Calculated properties

| compound | functional | remark | result |
|---|---|---|---|
| TiRh₃/Ge(110) Schottky junction | r2SCAN | - | interface energy 0.10 J/m² |
| trigonal SrMg₂N₂(0001)/hexagonal CaTa₄O₁₁(112̄0) | r²SCAN+rVV10 | - | work of separation 2.13 J/m²; shortest distance across 1.93 Å; interface dipole -3.22 eV |
| orthorhombic Cu₃Ge(001)/monoclinic Cu₂SiSe₃(010) contact | r²SCAN+rVV10 with HSE06 band edges | this method failed a lab check: a barrier's change between two metals on one substrate | electron barrier 0.73 eV; hole barrier 0.68 eV |
| tetragonal MnAl(101)/cubic Rb₂Te(110) contact | r²SCAN+rVV10 with HSE06 band edges | this method failed a lab check: a barrier's change between two metals on one substrate | electron barrier 0.50 eV; hole barrier 2.02 eV |
| P42/mnm RuO2(100) on I41/a CaZnF4(001) | r²SCAN+rVV10 | this method failed a lab check: work of separation | work of separation 1.48 J/m² |
| W₃Sc deposited on HfO₂ | r²SCAN with HSE06 band edges | a learned potential made the glass; doubtful | hole barrier 4.306 eV |
| tetragonal InGaAs₂(100) [zincblende (110)] with a cubic CdS(110) overlayer, coincidence cell 3 | r²SCAN+rVV10 | this method missed its lab check | valence offset (film less substrate) -1.35 eV; conduction offset (film less substrate) -0.07 eV |
| V₃Ba deposited on HfO₂ | r²SCAN with HSE06 band edges | a learned potential made the glass; doubtful | hole barrier 4.498 eV |
| NiAl/In₂AsP(001) Schottky junction | r2SCAN | - | interface energy 1.18 J/m² |
| Ta₅Si₃/Si(100) Schottky junction, with interfacial Zn | r2SCAN | - | interface energy 1.58 J/m² |
| tetragonal PbClF(001) with a trigonal SrMg₂Sb₂(0001) overlayer | r²SCAN+rVV10 with HSE06 band edges | - | valence offset (film less substrate) 3.72 eV |
| GaN/Al₂Ti₂O₇ interface | r²SCAN with hybrid band edges | a learned potential made the glass | hole barrier 1.243 eV |
| Ga₀.₃₁₂₅In₀.₆₈₇₅As/In₀.₉₃₇₅Al₀.₀₆₂₅As₀.₆₈₇₅P₀.₃₁₂₅ heterostructure, strained to In₀.₇₅Ga₀.₂₅As (001) | HSE06 + spin-orbit coupling | - | electron barrier from the first layer into the second 0.190 eV; hole barrier from the first layer into the second 0.150 eV; calculated first layer's gap 0.412 eV; calculated second layer's gap 0.752 eV |
| Sn(100) coating on orthorhombic perovskite-type CaZrO₃(001) | r²SCAN+rVV10 | this method failed a lab check: a work of adhesion's change between two substrates | work of separation 0.77 J/m²; work of adhesion (at most twice the metal's surface energy) 0.77 J/m²; contact angle 73 degrees |
| bixbyite Lu₂O₃(110) with a tetragonal LaOBr(001) overlayer | r²SCAN+rVV10 with HSE06 band edges | - | valence offset (film less substrate) -1.71 eV; conduction offset (film less substrate) -2.40 eV |
| Al0.0625Ga0.9375N/AlN on AlN(0001) | HSE06 + spin-orbit coupling | - | electron barrier from the first layer into the second 1.345 eV; calculated first layer's gap 3.453 eV; calculated second layer's gap 5.636 eV |
| Pnma GeS(100) on R3m InGaZnO4(11-20) | r²SCAN+rVV10 | - | work of separation 0.69 J/m²; shortest distance across 1.92 Å; interface dipole 0.09 eV |
| R-3m RbHoSe2(0001) on P-3m1 SrZn2As2(0001) | r²SCAN+rVV10 with HSE06 band edges | 4f levels left out | valence offset (film less substrate) 1.02 eV; conduction offset (film less substrate) 2.49 eV |
| BiTl on amorphous HfO2 | r²SCAN with HSE06 band edges | a learned potential made the glass; doubtful | hole barrier 3.919 eV |
| orthorhombic Cu₂ZnSiS₄(010)/tetragonal Zr₃GeO₈(101) | r²SCAN+rVV10 | - | work of separation 0.71 J/m²; shortest distance across 2.01 Å; interface dipole 1.11 eV |
| Hf/AlGaAs₂(001) Schottky junction | r²SCAN with HSE06 band edges | this method failed a lab check: a barrier's change between two contacts on one III–V crystal; this method failed a lab check: a barrier's change between two nitrides or other such compounds on Si or Ge | electron barrier 0.65 eV; hole barrier 1.09 eV |
| K/AlGaSb₂(110) Schottky junction | r2SCAN | - | interface energy -0.62 J/m² |
| Pca21 CoAsS(120) on P63/mmc AgCoO2(10-10) | r²SCAN+rVV10 with HSE06 band edges | - | valence offset (film less substrate) 0.49 eV; conduction offset (film less substrate) -0.52 eV |
| Ni₃Sn₄/H-terminated diamond(100) Schottky junction | r2SCAN | - | interface energy 0.69 J/m² |
| Sm/CdS(0001̄) Schottky junction | r²SCAN with HSE06 band edges | this method failed a lab check: a barrier's change between two contacts on one III–V crystal; this method failed a lab check: a barrier's change between two nitrides or other such compounds on Si or Ge; 4f levels left out | electron barrier -0.29 eV; hole barrier 2.46 eV |
| monoclinic Nb₂O₅(111)/scheelite-type CaZnF₄(112) | r²SCAN+rVV10 | - | work of separation 1.24 J/m²; shortest distance across 2.05 Å; interface dipole 0.22 eV |
| HfSn on O-terminated diamond(001) | r²SCAN with HSE06 band edges | this method failed its lab check | electron barrier 2.91 eV; hole barrier 2.39 eV |
| Zn₀.₈₇₅Mg₀.₁₂₅S₀.₃₇₅Se₀.₆₂₅/Ge heterostructure, strained to MgS₀.₈₁₂₅Se₀.₁₈₇₅ (110) | HSE06 + spin-orbit coupling | this method failed a lab check: barrier for electrons | electron barrier from the first layer into the second -0.115 eV |
| rhombohedral InSe(0001)/rhombohedral LaAlO₃(0001) | r²SCAN+rVV10 | - | work of separation 0.29 J/m²; shortest distance across 3.09 Å; interface dipole 0.10 eV |
| orthorhombic AlInN₂(010) [wurtzite (10-10)] with a cubic Rb₂S(111) overlayer | r²SCAN+rVV10 with HSE06 band edges | - | valence offset (film less substrate) 1.05 eV; conduction offset (film less substrate) 1.50 eV |
| tetragonal TiSb₂(112)/orthorhombic CaSc₂O₄(100) | r²SCAN+rVV10 | this method failed a lab check: work of separation | work of separation 0.94 J/m² |
| tetragonal AlGaAs₂(001) [zincblende (100)]/orthorhombic GeSe(001) | r²SCAN+rVV10 | - | work of separation 0.54 J/m²; shortest distance across 2.43 Å; interface dipole 0.48 eV |